Within HISS, an O vacancy with added H near the interface of monoclinic HfO2(001) on amorphous SiO2 (0.7 Å from interface 1, on the monoclinic HfO2 side) (remark: one site in one model; a metastable level in HSE06; the passivant doesn't stay bonded at the defect; a nearby site is lower; a lower state of another sort isn't counted; its depth differs with its charge; the same calculation in HSE06 missed its lab check) is found to have a (+2/+1) charge transition level above the VBM of monoclinic HfO2 of 1.95 eV.